Computed values

r²SCAN run on double perovskite La₂MgHfO₆ finished: low-frequency dielectric constant = 26.6
r²SCAN run on NaBeAsO4 (I-4) finished: low-frequency dielectric constant = 6.0
r²SCAN run on CaYAlTiO6 (Pc) finished: low-frequency dielectric constant = 24.8
r²SCAN run on hexagonal yttrium monoaluminate (P6₃cm, hexagonal) finished: low-frequency dielectric constant = 11.5 [lab value: YAlO3 (orthorhombic, Pnma): static permittivity 16 (at 1 MHz)]